Computed values

According to DFT-PBEsol, VTaNbC3(010) (space group Imm2) (4.4 Å film) has a mean distance to the nearest neighbour of 2.086 Å, a distance between the film's outermost nuclei of 2.370 Å and a shortest distance between two atoms of 2.045 Å. According to DFT (LDA), ZrTiO4(010) (space group Pc) (4.9 Å film) has a mean distance to the nearest neighbour of 1.886 Å, a distance between the film's outermost nuclei of 4.119 Å and a shortest distance between two atoms of 1.806 Å. At the DFT-PBEsol level, B20 CoGe(001) (space group P213) (9.2 Å film) shows a mean distance to the nearest neighbour of 2.342 Å, a distance between the film's outermost nuclei of 7.754 Å and a shortest distance between two atoms of 2.299 Å. According to DFT-PBEsol, Co2PBr(11-20) (space group P-6m2) (6.4 Å film) has a mean distance to the nearest neighbour of 2.194 Å, a distance between the film's outermost nuclei of 5.880 Å and a shortest distance between two atoms of 2.121 Å. At the DFT-r2SCAN level, ferroelectric NaNO2(010) (5.4 Å film) shows a mean distance to the nearest neighbour of 1.518 Å, a distance between the film's outermost nuclei of 4.810 Å and a shortest distance between two atoms of 1.237 Å. According to DFT-PBEsol, TiPtNiAl3(010) (space group Amm2) (3.9 Å film) has a mean distance to the nearest neighbour of 2.499 Å, a distance between the film's outermost nuclei of 2.423 Å and a shortest distance between two atoms of 2.420 Å. According to DFT-r2SCAN, the (11-20) surface of GaAl2As2P (space group P3m1) (7.9 Å film) has a mean distance to the nearest neighbour of 2.382 Å, a distance between the film's outermost nuclei of 6.520 Å and a shortest distance between two atoms of 2.316 Å. At the DFT-PBE level, a (111) film of Al (about 12 Å thick, with Sn for the outermost Al) shows a mean distance to the nearest neighbour of 2.855 Å, a height between the outermost atoms of 10.25 Å and a distance from a replaced site to the nearest atom of the rest of the film of 3.229 Å.